| Formula | Symmetry | Method | Remark | Energy of mixing from Cs2LiSb and Rb2LiSb in the Cmcm structure [meV/atom] |
|---|---|---|---|---|
| CsRb3Li2Sb2 | No. 6 | PBE0 | doubtful: it includes the strain energy of another functional's geometry | 2.404 |